Simulation summary

Nb2PtGa (Pmmm)
functional: r2SCAN
DOS at EF with SOC: 0.64 per eV per atom

C14H12CuN4O4 (C2/c)
functional: r2SCAN+rVV10
copper 3d occupation number per atom: 9.3
mean energy of the filled copper 3d states measured from the valence band edge: -2.24 eV
carbon 2p occupation number per atom: 2.7
mean energy of the filled carbon 2p states measured from the valence band edge: -5.47 eV
oxygen 2p occupation number per atom: 4.7
mean energy of the filled oxygen 2p states measured from the valence band edge: -3.71 eV

PmCmV2O8 (I-4m2)
functional: r2SCAN
sizes of spin moments without 4f moments (with spin-orbit coupling, Cm): 6.15 μB
total spin moment without the 4f contribution (with SOC): 6.84 μB per formula unit

Li6HO(PO4) (F-43m)
functional: r2SCAN
E_above_hull: 74 meV/atom
cohesion energy: 4.31 eV per atom
density ρ: 1.88 g cm⁻³

AgCuSbS4 (Imma)
functional: r2SCAN
bulk elastic modulus: 66 GPa

Sc4GaC2S (P-6m2)
functional: r2SCAN
carbon 2p occupation number per atom: 3.5
barycentre of the filled part of the C 2p band referenced to the Fermi energy: -1.63 eV
sulfur 3p occupation number per atom: 4.8
barycentre of the filled part of the S 3p band referenced to the Fermi energy: -3.69 eV

C15H13N3O5SZn (P-1)
functional: r2SCAN+rVV10
E_above_hull: 208 meV/atom
cohesion energy: 5.05 eV per atom
density ρ: 1.92 g cm⁻³

AgCoF4 (C2/m)
functional: HSE06
computed energy gap: 2.18 eV

Rh2Au3Zn4 (P-3m1)
functional: r2SCAN
DOS at EF with SOC: 0.24 per eV per atom

LaTi6O12 (Cm)
functional: r2SCAN+U
computed energy gap: 0.60 eV

Pd8ZnBi2 (C2/m)
functional: r2SCAN
DOS at EF with SOC: 0.43 per eV per atom

Ni5SnO4(BO3)2 (Pnma), 119Sn Mössbauer spectrum
functional: r2SCAN
δIS (Sn, rel. to CaSnO3 or SnO2): 0.33 mm/s
QS(Sn): -1.18 mm/s
EFG tensor eigenvalue Vzz for Sn: 13.7 ×10²¹ V/m²
η of the EFG at Sn: 0.49

lithium magnesium germanate (Pmn21)
functional: r2SCAN + SOC
spin-orbit-induced spin splitting in the valence band: 0.00 meV
magnitude of the conduction-band spin splitting: 0.00 meV

SrCaInGa (F-43m)
functional: r2SCAN
gallium 4p occupation number per atom: 2.6
barycentre of the filled part of the Ga 4p band referenced to the Fermi energy: -1.33 eV

FeNi4Rh (P6/mmm)
functional: r2SCAN
spectral width of the hyperbolic regime: 0.00 eV
mean interband ε″ (800–2500 nm): 54

Tl2SrTa2O7 (I4/mmm)
functional: r2SCAN
first-order pressure coefficient of the electronic gap: -70.1 meV/GPa
computed dE_g/d ln V: 4.23 eV
computed direct band gap deformation potential ∂Eg,dir/∂ln V: 1.75 eV
bulk modulus: 60.3 GPa

Mn2GeS4 (Pnma)
functional: r2SCAN
mean energy of the filled sulfur 3p states measured from the valence band edge: -3.47 eV

Y2AgSi (Amm2)
functional: r2SCAN
atomic volume: 23.8 Å³/atom

Ti2TaAl (Cmcm)
functional: r2SCAN
unscreened plasma energy of the conduction electrons: 2.85 eV
lowest unscreened intraband plasma energy over electric-field directions: 2.55 eV
lowest plasmon excitation energy: 18.39 eV
solar absorptance αs (opaque): 42 %
light transmittance τv of a 10 nm layer: 21 %
spectral width of the hyperbolic regime: 0.00 eV

double perovskite La2CoRuO6
functional: r2SCAN+U
computed direct gap Eg^dir: 0.44 eV

WNi5Pt6 (Immm)
functional: r2SCAN
magnetic moment: 0.17 μB/atom

BaMg2Al (Cmcm)
functional: r2SCAN
absorption cross section per particle volume (C_abs/V) for a small sphere immersed in water, 400 to 700 nm: 17 μm²/μm³
absorption cross section per particle volume (C_abs/V) for a small sphere immersed in water, 700 to 1350 nm: 5.4 μm²/μm³

scandium(III) chloride (R-3)
functional: HSE06
computed energy gap: 5.16 eV

NaLa2SbO6 (R-3)
functional: r2SCAN
lanthanum 5d occupation number per atom: 1.1
mean energy of the filled lanthanum 5d states measured from the valence band edge: -2.09 eV
lanthanum 4f occupation number per atom: 0.2
mean energy of the filled lanthanum 4f states measured from the valence band edge: -1.35 eV
antimony 5s occupation number per atom: 0.7
mean energy of the filled antimony 5s states measured from the valence band edge: -7.00 eV